First-principles data

Ca₃MgIn₃ (C2/m) by DFT (r2SCAN) => formation energy from the elements -0.47 eV per atom
C₁₄H₁₉NO₃ (Cc) by r²SCAN+rVV10 => formation energy from the elements -0.25 eV per atom
Li2Tl2SeS3 (C2) by DFT (r2SCAN) => formation energy from the elements -0.76 eV per atom
HfMnGa₅ (P4/mmm) by DFT (r2SCAN) => formation energy from the elements -0.28 eV per atom